formula, space group, system, theory, remark, result
ZrN (zirconium nitride), "Fm3̄m, #225", aluminum-on-nitrogen substitution, RPBE on r2SCAN geometries, not checked against measurements, solution energy of Al relative to bulk Al and N₂ 7.18 eV
"polar orthorhombic HfO₂ whose cation sites are 12.5% La and 6.25% Ce, with 3.12% of the O sites vacant to compensate", -, "0 GPa, Hf₂₆La₄Ce₂O₆₂ quasirandom supercell, single configuration", DFT (PBEsol), the polar phase is strongly distorted, "⟨ε^S⟩, static relative permittivity 26.7; ε11^S (static, a = long axis) 23.8; εb at fixed strain (static) 27.6; static relative permittivity εr along the polar c-axis at constant strain 28.8"
intermediate (IM) on the aqueous-phase pathway for Si–N bond breaking by HF in the Si(CH₃)₃-NHSiH₃ cluster model of SiCN, -, "3 further explicit waters, etchant at 1 mol/L, associative path; at this point: adduct", B3LYP-D4/C-PCM, -, Si–N distance to the leaving group 2.318 Å; Si–F bond distance (new bond) 1.800 Å; angle between the newly formed bond and the leaving-group bond 180 deg
gas-phase reaction SbH2(NiPr2) → SbH + HNiPr2, -, -, CCSD(T)//PBE0-D3(BJ), not checked against measurements; the products need a change of spin, "ΔH‡ (298 K), one step 155.1 kJ/mol"